Simulation summary

According to GGA-PBEsol, YTaN2O [P4mm, #99] (remark: doubtful: it relaxed to a cell whose proportions differ from the given one's by over 8%) has a volume of 13.3 Å³/atom.

At the r²SCAN level, Nb2O5 [C2/m] (+1.12% shear strain between [100] and [010]) shows a hole mass (harmonic mean over directions) of 1.208 m_e, an energy relative to the unstrained cell of 0.232 meV/atom and a shear stress of 0.417 GPa.